Simulation summary

Calculations on Ti3Te2 in #139 with DFT-PBEsol yield a calculated energy band gap of 0.00 eV.
Calculations on a (10-11) slab of LiCs2As7 in #160 with r2SCAN+rVV10 (remark: may be polar) yield a surface energy γ of 0.26 J/m².
Calculations on Si2TeS in #1 (temperature: 300) with derived from AMSET without the carriers' screening of phonons (r2SCAN's bands fitted to HSE06's, with spin-orbit coupling), and from the phonons' Boltzmann equation (r2SCAN+rVV10) yield a dimensionless figure of merit at 900 K, optimized over hole concentration, with the phonon thermal conductivity scaled from 300 K of 0.85.
Calculations on Cu7S3Cl4 in #8 with DFT (r2SCAN) yield a spectral width of the transparent region above the lowest plasmon frequency of 0.19 eV, a width of the energy window where the principal components of Re ε differ in sign of 0.20 eV, a C* value in CIELAB colour space of 11, a CIELAB lightness of 31, an a* of 10 and a colour coordinate b* of 4.
Calculations on SnPt2CsGe in #107 with DFT-PBEsol yield a cell volume per atom of 25.8 A^3/atom.
Calculations on ZnHf in #221 with DFT (r2SCAN) yield an intrinsic resistivity at 300 K of 20.3 micro-ohm cm.
With DFT (r2SCAN), we obtain for a (010) slab of SnGe3O8 in #71 an ionization potential of 7.70 eV.
Calculations on a (20-21) slab of Al3Y3La3LiTe2Se12 in #143 with r2SCAN+rVV10 yield a surface energy γ of 0.65 J/m².
Calculations on TiHfScB6 in #187 (spin-orbit: if heavy) with the Boltzmann equation for a metal (on r2SCAN's electron-phonon coupling, with PBEsol's spin-orbit correction) yield a phonon-limited electrical resistivity at 300 K (r2SCAN, including any spin-orbit correction) of 6.75 micro-ohm cm, a ρ_ph(300 K) along the best-conducting direction (r2SCAN, SOC-corrected where applicable) of 6.34 micro-ohm cm, a r2SCAN electrical resistivity anisotropy ratio (max/min, including any SOC correction) of 1.22, an electronic mean free path ℓ at T = 300 K from r²SCAN, with any spin–orbit coupling correction included of 21.8 nm, a Drude relaxation time at 300 K (r2SCAN, with any spin-orbit correction) of 27.3 fs and a line resistivity at 8 nm linewidth and 300 K (square cross-section, r2SCAN with any spin-orbit coupling correction) of 20.2 micro-ohm cm.
Calculations on NbZn2LaN4 in #152 with DFT (r2SCAN) yield an E_form of -0.93 eV atom⁻¹.
Calculations on CdHgBr4 in #166 with r2SCAN+rVV10 yield a crystal density of 6.01 g/cc, an energy relative to competing phases of 10 meV atom⁻¹ and a cohesion energy of 2.12 eV atom⁻¹.
With DFT (r2SCAN), we obtain for CoMn2 in #139 a crystal density of 7.44 g/cc, an energy relative to competing phases of -81 meV atom⁻¹, a cohesion energy of 3.94 eV atom⁻¹ and a density of states at the Fermi level of 0.15 per eV per atom.